Computed values

With DFT (r2SCAN), we obtain for Cd2Li2O6Te (#12) an average Bader charge of Li of 0.91 e, an average Bader charge of Cd of 1.31 e, an average Bader charge of Te of 3.33 e and an average Bader charge of O of -1.29 e. Calculations on the Sc-Ni-Cu compound Sc5NiCu4 (#123) with DFT (r2SCAN) yield an average Bader charge of Sc of 1.49 e, an average Bader charge of Ni of -1.59 e and an average Bader charge of Cu of -1.47 e. With DFT (r2SCAN), we obtain for ClF5K2Te (#14) an average Bader charge of K of 0.89 e, an average Bader charge of Te of 2.74 e, an average Bader charge of Cl of -0.82 e and an average Bader charge of F of -0.74 e. Calculations on Cu6InGe (copper indium germanide) (#25) with DFT (r2SCAN) yield an average Bader charge of Cu of -0.04 e, an average Bader charge of In of 0.36 e and an average Bader charge of Ge of -0.10 e. Calculations on ScPt3Ge2 (scandium platinum germanide) (#12) with DFT (r2SCAN) yield an average Bader charge of Sc of 1.71 e, an average Bader charge of Pt of -0.85 e and an average Bader charge of Ge of 0.41 e. With r2SCAN+rVV10, we obtain for As2Te4Zr5 (#166) an average Bader charge of Zr of 1.56 e, an average Bader charge of As of -1.77 e and an average Bader charge of Te of -1.06 e. Calculations on NaLiYb2F8 (Cmcm) with DFT (r2SCAN) yield an average Bader charge of Na of 0.91 e, an average Bader charge of Li of 0.92 e, an average Bader charge of Yb of 2.36 e and an average Bader charge of F of -0.82 e. With r2SCAN+U, we obtain for As2CaCuO7 (#14) an average Bader charge of Ca of 1.68 e, an average Bader charge of Cu of 1.32 e, an average Bader charge of As of 2.84 e and an average Bader charge of O of -1.24 e. With r2SCAN+rVV10, we obtain for Fr3NbS3Te (#160) an average Bader charge of Fr of 0.80 e, an average Bader charge of Nb of 1.83 e, an average Bader charge of Te of -1.05 e and an average Bader charge of S of -1.06 e. Calculations on C4H6N6O5 (#4) with r2SCAN+rVV10 yield an average Bader charge of C of 1.13 e, an average Bader charge of H of 0.19 e, an average Bader charge of O of -0.64 e and an average Bader charge of N of -0.40 e. Calculations on Ba9N2Sb3 (#164) with r2SCAN+rVV10 yield an average Bader charge of Ba of 1.09 e, an average Bader charge of Sb of -1.98 e and an average Bader charge of N of -1.82 e. With r2SCAN+rVV10, we obtain for At2Te (#1) an average Bader charge of Te of 0.11 e and an average Bader charge of At of -0.06 e. Calculations on the Ca-Rh-In compound Ca3RhIn (#69) with DFT (r2SCAN) yield an average Bader charge of Ca of 1.25 e, an average Bader charge of Rh of -2.11 e and an average Bader charge of In of -1.63 e. With r2SCAN+U, we obtain for Na2Ba3Cr4F20 (sodium barium chromium fluoride) (#14) an average Bader charge of Na of 0.91 e, an average Bader charge of Ba of 1.77 e, an average Bader charge of Cr of 2.05 e and an average Bader charge of F of -0.77 e. Calculations on K5PuO6 (potassium plutonium oxide) (#12) with r2SCAN+U yield an average Bader charge of K of 0.83 e, an average Bader charge of Pu of 2.69 e and an average Bader charge of O of -1.14 e. With DFT (r2SCAN), we obtain for the Ta-Mo-Ir compound Ta2MoIr (#225) an average Bader charge of Ta of 1.17 e, an average Bader charge of Mo of -0.38 e and an average Bader charge of Ir of -1.96 e. With r2SCAN+U, we obtain for Mn2WO5 (C2/c) an average Bader charge of Mn of 1.57 e, an average Bader charge of W of 3.21 e and an average Bader charge of O of -1.27 e. Calculations on C4H14Cl2N2O (#15) with r2SCAN+rVV10 yield an average Bader charge of C of 0.28 e, an average Bader charge of H of 0.28 e, an average Bader charge of O of -1.22 e, an average Bader charge of N of -1.11 e and an average Bader charge of Cl of -0.77 e. With DFT (r2SCAN), we obtain for the Ag-Ga-Al compound Ag2GaAl2 (#166) an average Bader charge of Ag of -0.46 e, an average Bader charge of Ga of -0.77 e and an average Bader charge of Al of 0.85 e. With DFT (r2SCAN), we obtain for Sc3NbN4 (scandium niobium nitride) (#65) an average Bader charge of Sc of 1.81 e, an average Bader charge of Nb of 2.03 e and an average Bader charge of N of -1.87 e. With DFT (r2SCAN), we obtain for Ba3O9TiWZn (#186) an average Bader charge of Ba of 1.61 e, an average Bader charge of Zn of 1.40 e, an average Bader charge of Ti of 2.24 e, an average Bader charge of W of 3.06 e and an average Bader charge of O of -1.28 e. With DFT (r2SCAN), we obtain for CsAu(IO3)4 (C2) an average Bader charge of Cs of 0.91 e, an average Bader charge of Au of 1.27 e, an average Bader charge of I of 2.67 e and an average Bader charge of O of -1.07 e. With DFT (r2SCAN), we obtain for F5GaGe (#71) an average Bader charge of Ga of 2.22 e, an average Bader charge of Ge of 1.62 e and an average Bader charge of F of -0.77 e. With r2SCAN+U, we obtain for Sr3AcV2O8 (strontium actinium vanadium oxide) (#5) an average Bader charge of Sr of 1.59 e, an average Bader charge of Ac of 2.22 e, an average Bader charge of V of 2.05 e and an average Bader charge of O of -1.39 e. With r2SCAN+rVV10, we obtain for Sr3Sb2 (strontium antimonide) (#122) an average Bader charge of Sr of 1.37 e and an average Bader charge of Sb of -2.05 e. Calculations on ClRhS (#156) with r2SCAN+rVV10 yield an average Bader charge of Rh of 0.68 e, an average Bader charge of S of -0.22 e and an average Bader charge of Cl of -0.47 e. With r2SCAN+rVV10, we obtain for C11H14N2OS (#2) an average Bader charge of C of 0.22 e, an average Bader charge of H of 0.11 e, an average Bader charge of O of -1.23 e, an average Bader charge of N of -1.33 e and an average Bader charge of S of -0.05 e. With DFT (r2SCAN), we obtain for Ca2TiPd3As4 (calcium titanium palladium arsenide) (#115) an average Bader charge of Ca of 1.45 e, an average Bader charge of Ti of 1.40 e, an average Bader charge of Pd of -0.57 e and an average Bader charge of As of -0.65 e. Calculations on Cs2AuF4 (P4/mmm) with DFT (r2SCAN) yield an average Bader charge of Cs of 0.92 e, an average Bader charge of Au of 1.02 e and an average Bader charge of F of -0.72 e. Calculations on Li2Ac3OsO9 (lithium actinium osmium oxide) (#164) with DFT (r2SCAN) yield an average Bader charge of Li of 0.89 e, an average Bader charge of Ac of 2.27 e, an average Bader charge of Os of 2.66 e and an average Bader charge of O of -1.25 e. With DFT (r2SCAN), we obtain for TiCoAl (Pnma) an average Bader charge of Ti of 1.30 e, an average Bader charge of Co of -2.73 e and an average Bader charge of Al of 1.44 e. With DFT (r2SCAN), we obtain for BCLa (#19) an average Bader charge of La of 1.55 e, an average Bader charge of B of 0.88 e and an average Bader charge of C of -2.43 e.